Relaxed structures from a DFT study of these cases:
- P on Si's site with added H near the interface of SiO2 on Si(001) (model 3)
- P on Si's site near the interface of SiO2 on Si(001) (model 3)

They can include metastable forms and reference structures, such as a clean host or a free molecule. Learned potentials proposed many of the starting structures, and made any amorphous part.

A periodic cell (H7O69PSi132), relaxed in r2SCAN:
209
Lattice="10.8886 0 0 0 10.8886 0 0.5359 0.1607 30.0152" pbc="T T T"
O 2.816 8.196 0.128
O 8.33 2.711 0.238
Si 1.663 7.112 0.601
Si 3.931 9.322 0.604
Si 1.282 1.275 0.715
Si 4.39 4.108 0.674
Si 7.457 7.368 0.74
Si 9.14 9.085 0.724
Si 7.254 1.58 0.774
Si 9.45 3.768 0.836
Si 2.812 5.419 1.847
Si 8.334 5.516 1.942
Si 5.583 8.208 1.902
Si 2.839 0.032 1.953
Si 0.095 8.21 1.953
Si 5.685 2.769 2.063
Si 8.308 10.839 2.065
Si 0.06 2.616 2.173
Si 4.235 6.765 3.23
Si 4.24 1.373 3.311
Si 1.498 4.085 3.31
Si 9.727 6.78 3.349
Si 1.468 9.562 3.323
Si 7.005 4.163 3.379
Si 6.85 9.556 3.37
Si 9.644 1.248 3.49
Si 2.867 8.146 4.6
Si 8.287 8.155 4.646
Si 5.547 0.025 4.732
Si 2.872 2.73 4.661
Si 8.311 2.724 4.723
Si 0.172 5.425 4.711
Si 5.573 5.468 4.681
Si 0.159 10.835 4.785
Si 1.521 1.363 6.048
Si 4.233 4.087 6.026
Si 1.539 6.803 6.024
Si 6.944 6.81 6.037
Si 4.192 9.501 6.022
Si 6.935 1.376 6.066
Si 9.698 4.057 6.059
Si 9.642 9.475 6.059
Si 0.159 2.697 7.416
Si 5.584 2.738 7.397
Si 2.887 5.443 7.392
Si 8.311 5.423 7.371
Si 0.141 8.128 7.379
Si 5.577 8.166 7.387
Si 2.856 10.868 7.386
Si 8.305 10.875 7.396
Si 4.226 1.357 8.711
Si 1.537 4.061 8.739
Si 9.683 6.759 8.725
Si 1.481 9.509 8.73
Si 6.936 9.521 8.747
Si 9.677 1.327 8.766
Si 6.969 4.072 8.754
Si 4.239 6.801 8.768
Si 2.894 2.697 10.094
Si 8.316 2.691 10.114
Si 5.622 5.434 10.106
Si 11.048 5.398 10.068
Si 8.317 8.126 10.054
Si 2.838 8.168 10.092
Si 5.57 10.909 10.068
Si 11.04 10.852 10.121
Si 9.731 4.03 11.442
Si 4.272 4.05 11.444
Si 1.496 6.756 11.426
Si 9.661 9.457 11.431
Si 4.182 9.588 11.41
Si 1.548 1.328 11.454
Si 6.914 1.344 11.46
Si 6.992 6.789 11.46
Si 2.908 5.423 12.749
Si 5.566 8.228 12.67
Si 8.253 10.798 12.737
Si 11.1 2.675 12.804
Si 8.385 5.384 12.787
Si 10.986 8.057 12.789
Si 5.593 2.713 12.869
Si 2.874 10.903 12.887
Si 9.649 1.257 14.006
Si 4.28 6.851 14.015
Si 1.609 4.059 14.143
Si 1.474 9.411 14.091
Si 6.876 9.484 14.131
Si 7.014 4.083 14.172
Si 9.658 6.727 14.238
Si 4.242 1.393 14.307
Si 5.999 5.901 15.29
Si 10.814 10.606 15.347
Si 8.418 2.63 15.439
Si 2.9 8.129 15.443
Si 11.155 5.38 15.526
Si 7.925 7.835 15.478
Si 5.643 10.903 15.6
Si 3.148 3.028 15.657
O 0.904 0.638 16.292
Si 10.144 3.617 16.682
Si 4.466 4.746 16.707
Si 9.195 9.457 16.726
Si 1.891 6.531 16.83
Si 4.182 9.525 16.812
Si 7.334 1.121 16.885
O 2.369 2.551 17.067
Si 0.845 1.968 17.21
O 3.196 5.633 17.307
O 8.306 10.739 17.329
H 3.255 10.403 17.59
H 6.199 6.334 17.726
H 9.666 4.021 18.02
O 5.283 4.103 17.975
O 9.917 8.75 18.032
P 7.095 7.336 18.147
O 6.946 2.041 18.203
O 1.155 7.125 18.167
Si 5.354 8.641 18.633
O 0.416 1.409 18.665
Si 6.434 3.427 18.885
Si 10.697 7.621 18.905
O 7.649 4.502 19.158
O 9.726 6.33 19.168
O 5.859 9.998 19.391
Si 8.184 5.992 19.57
O 4.44 7.782 19.678
Si 10.925 1.37 20.221
O 5.781 3.079 20.31
O 11.137 8.285 20.313
O 9.319 1.269 20.527
O 0.591 2.743 20.834
O 0.691 10.901 20.847
Si 5.618 10.502 20.912
O 4.553 0.817 20.953
O 3.215 3.059 20.99
Si 4.656 2.405 21.248
O 8.088 6.233 21.164
Si 4.548 7.764 21.296
Si 10.927 9.501 21.353
O 7.024 0.165 21.458
O 1.617 5.074 21.52
O 9.324 9.743 21.536
Si 8.61 0.309 21.638
Si 1.782 3.447 21.649
O 5.6 6.66 21.831
O 3.064 7.395 21.795
O 5.045 9.241 21.769
Si 7.02 6.112 22.373
Si 2.347 6.133 22.498
O 5.144 2.608 22.777
O 6.955 4.553 22.79
O 0.711 9.127 22.767
O 8.846 0.926 23.11
O 1.61 2.884 23.148
O 3.522 5.277 23.216
O 1.324 6.7 23.605
O 7.477 7.009 23.636
Si 6.166 3.462 23.687
H 2.068 3.288 23.893
Si 0.579 8.084 23.99
O 9.919 7.746 24.221
Si 8.113 1.15 24.527
O 7.166 2.459 24.452
O 5.323 4.281 24.798
Si 3.935 5.092 24.758
Si 8.541 7.225 24.837
O 7.235 10.717 24.91
O 1.215 8.704 25.324
O 2.725 4.193 25.355
O 4.077 6.545 25.424
O 9.289 1.422 25.598
O 8.757 5.797 25.579
O 5.462 8.813 25.774
H 2.808 10.611 25.802
O 8.001 8.353 25.871
Si 6.904 9.543 25.985
O 0.717 2.69 26.199
Si 2.109 9.482 26.425
Si 4.534 7.679 26.485
Si 10.125 2.233 26.707
Si 1.992 3.567 26.652
O 3.207 8.429 27.029
O 9.323 3.602 27.06
Si 8.941 5.179 27.063
O 3.069 2.622 27.39
O 6.924 10.246 27.442
O 5.197 4.211 27.476
O 1.593 4.817 27.578
O 5.361 6.886 27.643
O 1.13 10.04 27.585
O 5.354 1.495 27.744
O 7.545 5.359 27.844
O 10.129 6.032 27.788
O 10.331 1.206 27.947
Si 4.523 2.845 28.054
Si 5.974 5.474 28.16
Si 6.123 0.276 28.499
Si 0.564 5.536 28.587
Si 11.012 10.774 28.61
O 9.914 9.708 29.156
O 1.37 6.742 29.292
H 7.715 7.296 29.32
O 5.064 10.217 29.277
O 7.183 0.959 29.494
O 4.389 3.108 29.646
O 10.957 4.423 29.636
H 2.313 2.331 29.684
O 5.763 5.356 29.765
O 0.901 0.312 29.958

A periodic cell (H7O69PSi132, charge +1, net moment 1 μB), relaxed in r2SCAN:
209
Lattice="10.8886 0 0 0 10.8886 0 0.5359 0.1607 30.0152" pbc="T T T"
O 8.331 2.693 0.243
O 2.817 8.18 0.155
Si 4.387 4.098 0.645
Si 1.663 7.091 0.609
Si 3.933 9.305 0.627
Si 1.287 1.265 0.722
Si 9.133 9.081 0.729
Si 7.252 1.56 0.772
Si 9.45 3.758 0.826
Si 7.449 7.36 0.751
Si 2.811 5.398 1.852
Si 8.326 5.502 1.948
Si 5.579 8.19 1.931
Si 2.833 0.017 1.971
Si 0.084 8.192 1.958
Si 5.672 2.755 2.051
Si 8.296 10.825 2.082
Si 0.051 2.604 2.176
Si 4.22 6.745 3.249
Si 4.229 1.365 3.324
Si 1.488 4.07 3.323
Si 1.452 9.546 3.334
Si 6.987 4.146 3.38
Si 9.711 6.769 3.364
Si 6.84 9.544 3.397
Si 9.631 1.242 3.501
Si 2.846 8.128 4.618
Si 2.853 2.714 4.683
Si 8.288 2.711 4.736
Si 0.154 5.41 4.728
Si 5.553 5.443 4.697
Si 8.272 8.14 4.677
Si 0.139 10.82 4.8
Si 5.528 10.902 4.755
Si 1.515 6.791 6.049
Si 4.166 9.486 6.044
Si 1.496 1.346 6.072
Si 6.915 1.366 6.092
Si 9.671 4.043 6.08
Si 4.21 4.071 6.056
Si 6.915 6.788 6.059
Si 9.625 9.467 6.09
Si 5.557 2.719 7.431
Si 11.015 2.679 7.442
Si 2.856 5.427 7.423
Si 8.276 5.401 7.4
Si 5.543 8.143 7.411
Si 11.01 8.116 7.415
Si 2.825 10.848 7.417
Si 8.28 10.866 7.43
Si 4.192 1.336 8.743
Si 9.643 6.748 8.747
Si 9.645 1.32 8.813
Si 1.497 4.046 8.768
Si 6.934 4.053 8.799
Si 4.202 6.786 8.809
Si 1.457 9.493 8.784
Si 6.904 9.499 8.766
Si 2.855 2.679 10.12
Si 10.991 5.381 10.092
Si 8.279 8.112 10.086
Si 5.531 10.872 10.093
Si 8.276 2.677 10.177
Si 5.582 5.418 10.152
Si 2.81 8.147 10.16
Si 11.002 10.837 10.171
Si 1.512 1.321 11.495
Si 6.866 1.292 11.496
Si 4.222 4.032 11.483
Si 9.679 4.045 11.504
Si 1.422 6.731 11.464
Si 6.956 6.781 11.501
Si 9.608 9.44 11.481
Si 4.175 9.562 11.482
Si 11.054 2.674 12.839
Si 2.818 5.382 12.781
Si 10.92 8.04 12.847
Si 5.564 8.198 12.766
Si 8.203 10.764 12.814
Si 5.531 2.659 12.887
Si 8.324 5.407 12.869
Si 2.842 10.889 12.925
Si 9.604 1.259 14.037
Si 4.174 6.841 14.019
Si 1.429 9.398 14.113
Si 1.546 4.028 14.218
Si 6.979 4.005 14.172
Si 6.83 9.473 14.281
Si 4.19 1.376 14.367
Si 9.624 6.71 14.361
Si 5.64 5.561 15.235
Si 10.891 10.719 15.37
Si 8.394 2.635 15.482
Si 2.838 8.12 15.47
Si 11.111 5.361 15.616
Si 3.047 2.955 15.745
Si 8.222 8.147 15.69
Si 5.595 10.921 15.694
O 1.063 0.83 16.123
Si 10.103 3.607 16.77
Si 4.265 4.636 16.802
Si 4.072 9.547 16.841
Si 7.303 1.175 16.942
Si 1.829 6.553 16.88
Si 9.408 9.745 16.91
H 6.242 6.402 17.116
Si 0.825 1.977 17.245
O 2.337 2.592 17.236
O 3.088 5.625 17.39
O 8.356 10.897 17.455
P 7.136 7.393 17.676
H 3.15 10.392 17.657
H 9.649 3.97 18.126
O 5.135 4.1 18.064
O 6.872 2.097 18.229
O 1.16 7.236 18.203
O 10.018 8.974 18.227
Si 5.41 8.651 18.502
O 11.209 1.208 18.574
Si 6.381 3.496 18.88
O 7.585 4.615 18.94
O 9.693 6.445 19.045
Si 10.727 7.719 18.982
Si 8.143 6.085 19.329
O 5.934 9.98 19.284
O 4.849 7.59 19.605
Si 10.954 1.299 20.167
O 5.877 3.21 20.369
O 9.366 1.251 20.545
O 11.152 8.214 20.454
O 0.712 2.692 20.632
O 4.671 0.887 20.825
Si 5.66 10.51 20.804
O 0.744 10.858 20.815
O 7.855 6.383 20.88
O 3.296 3.083 20.983
Si 4.744 2.452 21.242
Si 4.619 7.736 21.221
O 1.617 5.052 21.413
Si 10.98 9.503 21.426
O 7.073 10.974 21.396
O 3.095 7.328 21.535
Si 1.814 3.43 21.551
O 4.971 9.275 21.605
O 9.383 9.75 21.612
Si 8.638 0.302 21.655
O 5.586 6.736 22.025
Si 7.066 6.163 22.299
Si 2.371 6.13 22.357
O 7.043 4.598 22.712
O 5.236 2.616 22.771
O 0.791 9.214 22.838
O 1.556 2.867 23.036
O 8.799 0.971 23.104
O 3.513 5.285 23.133
O 1.386 6.749 23.463
O 7.73 7.033 23.475
Si 6.237 3.536 23.653
H 1.993 3.259 23.801
Si 0.702 8.105 24.01
O 10.066 7.758 24.329
Si 8.105 1.2 24.542
O 7.219 2.556 24.473
O 5.363 4.394 24.707
Si 3.93 5.131 24.683
Si 8.633 7.246 24.804
O 7.197 10.787 24.923
O 2.752 4.194 25.298
O 1.416 8.662 25.323
O 4.028 6.579 25.373
O 9.311 1.417 25.588
O 8.747 5.818 25.568
O 5.48 8.798 25.719
O 8.018 8.392 25.77
H 2.876 10.642 25.916
Si 6.904 9.557 25.951
O 0.755 2.682 26.148
Si 4.565 7.664 26.454
Si 2.194 9.475 26.485
Si 2.029 3.564 26.604
Si 10.169 2.23 26.683
O 9.374 3.605 27.025
Si 8.975 5.179 27.041
O 3.296 8.434 27.099
O 3.107 2.615 27.336
O 5.272 4.154 27.436
O 6.92 10.197 27.439
O 1.619 4.792 27.559
O 5.42 6.832 27.558
O 1.134 9.977 27.599
O 5.359 1.447 27.745
O 10.172 6.032 27.749
O 10.387 1.2 27.919
O 7.598 5.33 27.861
Si 4.552 2.817 28.025
Si 6.017 5.434 28.126
Si 6.136 0.237 28.503
Si 0.589 5.516 28.568
Si 11.03 10.759 28.606
O 9.909 9.722 29.167
O 1.396 6.712 29.29
H 7.692 7.29 29.334
O 5.085 10.19 29.306
O 7.203 0.93 29.487
O 4.39 3.103 29.612
O 10.947 4.416 29.619
H 2.329 2.33 29.703
O 5.753 5.345 29.729
O 0.922 0.299 29.952

A periodic cell (H7O69PSi132, charge +1, net moment 1 μB), relaxed in r2SCAN:
209
Lattice="10.8886 0 0 0 10.8886 0 0.5359 0.1607 30.0152" pbc="T T T"
O 8.327 2.706 0.242
O 2.819 8.193 0.151
Si 4.397 4.1 0.627
Si 1.667 7.101 0.606
Si 3.939 9.314 0.624
Si 1.291 1.281 0.708
Si 9.145 9.092 0.739
Si 7.256 1.564 0.768
Si 9.442 3.772 0.833
Si 7.454 7.376 0.761
Si 2.823 5.408 1.845
Si 5.582 8.209 1.939
Si 2.837 0.037 1.964
Si 5.678 2.77 2.05
Si 8.327 5.519 1.96
Si 0.095 8.207 1.966
Si 8.306 10.843 2.088
Si 0.05 2.613 2.173
Si 4.23 1.389 3.324
Si 1.49 4.088 3.317
Si 4.223 6.764 3.256
Si 1.458 9.572 3.339
Si 6.984 4.167 3.39
Si 9.716 6.792 3.371
Si 6.844 9.568 3.402
Si 9.632 1.266 3.513
Si 2.853 8.157 4.627
Si 2.858 2.742 4.686
Si 8.293 2.741 4.749
Si 0.163 5.435 4.73
Si 5.56 5.473 4.715
Si 8.281 8.171 4.683
Si 5.534 0.044 4.758
Si 0.147 10.849 4.811
Si 1.503 1.381 6.084
Si 6.914 1.399 6.102
Si 4.209 4.102 6.068
Si 9.679 4.08 6.09
Si 1.518 6.821 6.056
Si 6.929 6.828 6.074
Si 4.173 9.522 6.053
Si 9.629 9.5 6.103
Si 5.561 2.756 7.445
Si 8.296 5.447 7.419
Si 2.86 5.465 7.437
Si 5.557 8.191 7.426
Si 11.017 8.151 7.426
Si 2.838 10.89 7.431
Si 8.284 10.906 7.442
Si 0.137 2.722 7.455
Si 4.196 1.383 8.772
Si 9.647 1.369 8.819
Si 1.501 4.091 8.794
Si 6.939 4.103 8.802
Si 4.215 6.83 8.811
Si 9.662 6.793 8.783
Si 1.466 9.534 8.788
Si 6.905 9.559 8.796
Si 5.541 0.054 10.141
Si 11.018 5.432 10.143
Si 8.282 8.164 10.105
Si 2.863 2.735 10.156
Si 8.284 2.74 10.181
Si 5.588 5.464 10.163
Si 2.832 8.196 10.16
Si 11.011 10.888 10.167
Si 1.506 1.368 11.508
Si 6.874 1.403 11.535
Si 4.237 4.095 11.522
Si 9.671 4.097 11.534
Si 1.492 6.781 11.5
Si 6.954 6.828 11.516
Si 9.618 9.504 11.479
Si 4.175 9.608 11.504
Si 10.956 8.1 12.815
Si 5.566 8.244 12.786
Si 8.221 10.857 12.802
Si 11.05 2.722 12.857
Si 2.89 5.451 12.872
Si 8.314 5.467 12.901
Si 2.838 10.942 12.939
Si 5.55 2.776 12.969
Si 9.591 1.333 14.073
Si 1.411 9.459 14.118
Si 1.545 4.074 14.229
Si 4.241 6.93 14.162
Si 6.85 9.561 14.231
Si 6.966 4.16 14.315
Si 9.657 6.802 14.311
Si 4.179 1.434 14.377
Si 10.866 10.762 15.389
Si 8.369 2.697 15.536
Si 2.779 8.178 15.507
Si 11.08 5.403 15.6
Si 5.708 5.751 15.573
Si 8.247 8.233 15.588
Si 5.578 10.945 15.669
Si 3.033 3 15.758
O 1.066 0.859 16.126
Si 10.105 3.649 16.795
H 8.079 5.849 16.809
Si 4.047 9.592 16.834
Si 7.255 1.185 16.935
Si 4.196 4.662 16.883
Si 1.764 6.577 16.896
Si 9.372 9.776 16.921
P 7.098 6.905 17.11
Si 0.822 2.002 17.25
O 2.334 2.615 17.25
O 2.998 5.642 17.447
O 8.32 10.928 17.451
H 3.217 10.429 17.751
O 6.738 2.032 18.235
H 9.694 4.025 18.164
O 5.017 4.065 18.153
O 1.046 7.237 18.201
O 9.946 9.008 18.253
Si 5.422 8.501 18.37
O 11.19 1.207 18.558
Si 6.281 3.425 18.914
O 7.529 4.487 18.962
O 9.534 6.466 18.96
Si 10.606 7.708 18.972
O 6 9.795 19.195
Si 8.014 6 19.279
O 4.93 7.422 19.495
Si 10.911 1.219 20.148
O 5.807 3.137 20.408
O 9.32 1.144 20.497
O 11.037 8.127 20.466
O 4.694 0.765 20.73
O 0.649 2.589 20.691
Si 5.667 10.372 20.699
O 7.795 6.305 20.845
O 0.705 10.762 20.756
O 3.238 2.889 21.06
Si 4.608 7.603 21.103
Si 4.714 2.303 21.259
O 7.053 10.826 21.349
O 1.601 4.932 21.39
O 3.077 7.19 21.382
Si 10.948 9.433 21.427
O 4.92 9.152 21.468
Si 8.599 0.233 21.641
Si 1.766 3.315 21.595
O 9.37 9.7 21.691
O 5.542 6.644 21.985
Si 2.36 6.044 22.287
Si 7.021 6.074 22.271
O 6.99 4.509 22.685
O 5.24 2.454 22.782
O 0.816 9.161 22.814
O 8.719 0.984 23.052
O 1.479 2.821 23.099
O 3.501 5.228 23.094
O 1.396 6.698 23.392
O 7.678 6.947 23.451
Si 6.201 3.446 23.642
H 1.915 3.239 23.85
Si 0.688 8.031 23.965
O 10.04 7.679 24.224
Si 8.103 1.184 24.529
O 7.201 2.528 24.509
Si 3.912 5.103 24.647
O 5.312 4.309 24.677
Si 8.614 7.191 24.754
O 7.223 10.758 24.923
O 2.716 4.218 25.298
O 4.064 6.56 25.312
O 1.354 8.555 25.319
O 9.346 1.41 25.532
O 8.749 5.778 25.543
O 8.026 8.352 25.723
O 5.49 8.786 25.712
H 2.817 10.562 25.82
Si 6.923 9.525 25.943
O 0.766 2.68 26.165
Si 4.571 7.638 26.416
Si 2.158 9.407 26.439
Si 2.043 3.56 26.616
Si 10.173 2.212 26.66
O 9.364 3.578 27.013
Si 8.988 5.158 27.022
O 3.284 8.389 27.05
O 3.144 2.607 27.307
O 5.319 4.132 27.42
O 6.946 10.165 27.435
O 5.421 6.808 27.526
O 1.656 4.767 27.605
O 1.126 9.939 27.567
O 5.387 1.427 27.732
O 10.204 6.007 27.704
O 10.376 1.167 27.885
O 7.624 5.344 27.858
Si 4.585 2.802 28.006
Si 6.038 5.425 28.108
Si 6.162 0.217 28.494
Si 0.599 5.516 28.569
Si 11.043 10.743 28.582
O 9.928 9.72 29.176
O 1.389 6.725 29.291
H 7.698 7.305 29.343
O 5.103 10.181 29.299
O 7.22 0.919 29.485
O 4.414 3.098 29.593
O 10.932 4.438 29.627
H 2.337 2.376 29.716
O 5.762 5.347 29.711
O 0.963 0.313 29.901

A periodic cell (H7O69PSi132, charge +1, net moment 1 μB), relaxed in r2SCAN:
209
Lattice="10.8886 0 0 0 10.8886 0 0.5359 0.1607 30.0152" pbc="T T T"
O 2.821 8.201 0.136
O 8.328 2.718 0.237
Si 4.407 4.117 0.64
Si 1.665 7.114 0.593
Si 3.938 9.324 0.613
Si 1.293 1.289 0.705
Si 9.151 9.1 0.744
Si 7.26 1.575 0.764
Si 9.442 3.782 0.832
Si 7.464 7.383 0.76
Si 2.827 5.425 1.84
Si 5.589 8.222 1.926
Si 2.845 0.046 1.958
Si 8.338 5.53 1.963
Si 0.109 8.22 1.963
Si 5.694 2.785 2.054
Si 8.317 10.858 2.083
Si 0.059 2.626 2.167
Si 4.238 6.777 3.249
Si 4.245 1.397 3.315
Si 1.504 4.098 3.308
Si 1.476 9.581 3.337
Si 7.003 4.178 3.394
Si 9.736 6.801 3.364
Si 6.857 9.579 3.39
Si 9.648 1.276 3.509
Si 2.876 8.17 4.623
Si 5.555 0.057 4.748
Si 2.879 2.755 4.674
Si 8.317 2.754 4.749
Si 0.186 5.448 4.723
Si 5.581 5.489 4.71
Si 8.304 8.186 4.665
Si 0.169 10.863 4.805
Si 1.546 6.83 6.049
Si 4.202 9.536 6.046
Si 1.531 1.394 6.073
Si 6.938 1.407 6.094
Si 4.233 4.111 6.057
Si 9.71 4.093 6.085
Si 6.963 6.848 6.059
Si 9.653 9.509 6.091
Si 0.174 2.738 7.447
Si 5.589 2.768 7.434
Si 2.892 5.475 7.428
Si 8.333 5.471 7.404
Si 0.157 8.162 7.414
Si 5.598 8.21 7.413
Si 2.871 10.908 7.421
Si 8.314 10.916 7.43
Si 4.228 1.397 8.77
Si 9.685 1.378 8.799
Si 1.542 4.1 8.793
Si 6.976 4.124 8.773
Si 4.264 6.838 8.785
Si 9.705 6.804 8.781
Si 1.502 9.544 8.767
Si 6.942 9.576 8.794
Si 5.58 0.077 10.142
Si 8.328 2.771 10.139
Si 0.185 5.447 10.144
Si 5.628 5.471 10.145
Si 2.891 8.21 10.12
Si 8.321 8.176 10.098
Si 11.053 10.898 10.145
Si 2.906 2.749 10.163
Si 1.545 1.369 11.499
Si 6.915 1.469 11.503
Si 4.289 4.113 11.529
Si 9.716 4.097 11.513
Si 1.589 6.795 11.474
Si 6.99 6.829 11.499
Si 9.666 9.52 11.459
Si 4.211 9.612 11.488
Si 8.263 10.917 12.733
Si 11.091 2.723 12.845
Si 11.051 8.117 12.756
Si 5.595 8.236 12.765
Si 2.966 5.471 12.894
Si 8.356 5.464 12.873
Si 2.88 10.942 12.93
Si 5.602 2.812 12.992
Si 9.628 1.337 14.062
Si 1.461 9.457 14.12
Si 6.9 9.604 14.118
Si 1.608 4.06 14.21
Si 9.778 6.772 14.201
Si 4.318 6.951 14.223
Si 4.232 1.424 14.368
Si 7.046 4.192 14.358
Si 8.524 8.414 15.234
Si 10.919 10.78 15.38
Si 8.419 2.685 15.55
Si 2.811 8.188 15.54
Si 11.136 5.384 15.563
Si 5.627 10.906 15.636
Si 5.787 5.774 15.68
Si 3.073 2.975 15.758
O 1.106 0.912 16.09
Si 10.149 3.659 16.794
Si 7.277 1.147 16.906
Si 4.225 4.632 16.893
Si 1.784 6.554 16.896
Si 4.062 9.632 16.859
Si 9.431 9.78 16.87
H 7.689 7.817 16.967
Si 0.856 2.011 17.258
O 2.372 2.62 17.263
O 3.028 5.625 17.44
O 8.325 10.868 17.414
P 6.681 6.97 17.61
H 3.209 10.572 17.641
H 9.74 4.071 18.15
O 6.721 1.957 18.213
O 5.027 4.025 18.175
O 1 7.135 18.203
O 9.932 8.937 18.178
Si 5.223 8.51 18.511
O 11.214 1.198 18.556
Si 6.279 3.338 18.922
O 9.429 6.434 18.911
Si 10.546 7.638 18.933
O 7.547 4.376 18.985
Si 7.939 5.917 19.278
O 5.944 9.724 19.337
O 4.51 7.546 19.609
Si 10.902 1.176 20.145
O 5.802 3.031 20.411
O 10.949 8.068 20.431
O 9.306 1.107 20.486
O 0.636 2.534 20.724
O 0.67 10.694 20.733
O 4.621 0.713 20.82
O 7.708 6.271 20.829
Si 5.623 10.34 20.824
O 3.22 2.899 21.043
Si 4.446 7.637 21.24
Si 4.673 2.269 21.282
Si 10.897 9.368 21.403
O 7.019 10.852 21.414
O 1.548 4.903 21.451
Si 1.749 3.283 21.617
O 2.934 7.252 21.626
Si 8.584 0.216 21.651
O 4.902 9.142 21.654
O 9.327 9.668 21.682
O 5.44 6.589 21.947
Si 6.927 6.051 22.254
Si 2.255 6.004 22.406
O 6.931 4.486 22.662
O 5.176 2.451 22.808
O 0.778 9.062 22.778
O 8.751 0.963 23.063
O 1.505 2.757 23.118
O 3.436 5.191 23.151
O 7.567 6.926 23.445
O 1.25 6.589 23.518
Si 6.167 3.43 23.645
H 1.942 3.174 23.869
Si 0.588 7.992 23.979
O 9.917 7.725 24.186
Si 8.096 1.168 24.523
O 7.187 2.508 24.482
O 5.311 4.307 24.695
Si 3.898 5.079 24.689
Si 8.521 7.181 24.736
O 7.206 10.744 24.906
O 2.724 4.174 25.34
O 4.046 6.548 25.328
O 1.24 8.55 25.328
O 9.317 1.406 25.55
O 8.719 5.772 25.52
O 7.93 8.317 25.731
O 5.419 8.82 25.728
H 2.76 10.528 25.752
Si 6.872 9.53 25.94
O 0.739 2.676 26.194
Si 4.521 7.65 26.425
Si 2.092 9.403 26.412
Si 10.138 2.218 26.676
Si 2.018 3.547 26.652
O 9.329 3.587 27.011
Si 8.957 5.168 27.008
O 3.209 8.38 27.031
O 3.107 2.598 27.369
O 5.262 4.162 27.43
O 6.927 10.186 27.423
O 5.377 6.837 27.544
O 1.633 4.784 27.604
O 1.097 9.979 27.551
O 5.385 1.456 27.733
O 10.174 6.016 27.694
O 7.585 5.365 27.83
O 10.332 1.185 27.912
Si 4.565 2.816 28.029
Si 6.004 5.449 28.108
Si 6.153 0.238 28.489
Si 0.575 5.535 28.561
Si 11.023 10.762 28.586
O 9.923 9.723 29.18
O 1.368 6.744 29.284
H 7.721 7.304 29.341
O 5.092 10.199 29.288
O 7.215 0.928 29.485
O 4.427 3.102 29.619
O 10.919 4.454 29.62
H 2.339 2.384 29.716
O 5.761 5.364 29.715
O 0.957 0.326 29.899
